First-principles data

At the r2SCAN meta-GGA level, BaZn2GaSn (space group #107) shows a volume per atom of 23.8 Å³ per atom.

According to mBEEF, BeZnS2 (space group #115) (-1.5% uniaxial strain along [001]) has a volume per atom of 16.8 Å³ per atom.

At the DFT-LDA level, SnGe3Se4 (space group Pm) shows a volume per atom of 22.7 Å³ per atom.

According to HSE06 hybrid DFT, RuPdP (space group #216) has a volume per atom of 14.1 Å³ per atom.